Computed values

Q: What does r2SCAN give for Sr₃Ir(CN)₃ (No. 176)?
A: The E_f is -0.77 eV atom⁻¹.

Task: estimate the r2SCAN result for half-Heusler LiMgSb.
Answer: E_f -0.49 eV atom⁻¹

Task: estimate the r2SCAN result for MoBeB (No. 187).
Answer: E_f -0.41 eV atom⁻¹

Task: estimate the r2SCAN result for MgTi₂N₂ (No. 164).
Answer: E_f -1.21 eV atom⁻¹

Task: estimate the r2SCAN result for Sr₆Si₂NH (No. 148).
Answer: E_f -0.59 eV atom⁻¹

Q: What does PBE give for ScTcC₂ (No. 166)?
A: The E_f is -0.16 eV atom⁻¹.

Task: estimate the r2SCAN+rVV10 result for MgSi2B12 (Pnma).
Answer: E_f -0.13 eV atom⁻¹

Q: What does r2SCAN give for CaZnTi2O6 (P42mc)?
A: The E_f is -3.04 eV atom⁻¹.

Task: estimate the r2SCAN result for LaGeH (Cmcm).
Answer: E_f -0.89 eV atom⁻¹

Task: estimate the r2SCAN+U result for KAgNiF₆ (No. 216).
Answer: E_f -1.94 eV atom⁻¹

Task: estimate the r2SCAN result for CsF5 (Imm2).
Answer: E_f -1.05 eV atom⁻¹

Q: What does r2SCAN+rVV10 give for Mo₂SbS₂ (No. 11)?
A: The E_f is -0.62 eV atom⁻¹.